Calculated properties

PBEsol with the coupling to phonons predicts that tetragonal Sn1 Te1 Ti1 (space group P4/nmm, No. 129) has a Sommerfeld coefficient of 3.05 mJ/(mol K²).
PBEsol with the coupling to phonons predicts that tetragonal Ge2 Ru2 Sr1 (space group I4/mmm, No. 139) has a Sommerfeld coefficient of 5.18 mJ/(mol K²).
PBEsol with the coupling to phonons gives half-Heusler MgNiSb (space group F-43m) a Sommerfeld coefficient of 4.22 mJ/(mol K²).
PBEsol with the coupling to phonons predicts that WC-type RuB has a Sommerfeld coefficient of 1.46 mJ/(mol K²).
PBEsol with the coupling to phonons predicts that Rh3Pb2Se2 (space group R-3m) has a Sommerfeld coefficient of 10.93 mJ/(mol K²).
PBEsol with the coupling to phonons gives cubic Li2 Na1 (space group Fd-3m, No. 227) a Sommerfeld coefficient of 4.23 mJ/(mol K²).
PBEsol with the coupling to phonons gives cubic Ac1 Cu1 O3 (space group Pm-3m, No. 221) a Sommerfeld coefficient of 3.60 mJ/(mol K²).
PBEsol with the coupling to phonons gives cubic Sr1 Tl1 (space group Pm-3m, No. 221) a Sommerfeld coefficient of 4.30 mJ/(mol K²).